Computed values

neutral complex [Y(OH)3(H2O)4] in water, capped octahedral, singlet; ωB97M-V/SMD//B3LYP-D4 with no outer waters; lowest Wiberg bond order from Y to hydroxide 0.52; highest Wiberg bond order from Y to hydroxide 0.64; lowest Wiberg bond order from Y to water 0.20; highest Wiberg bond order from Y to water 0.27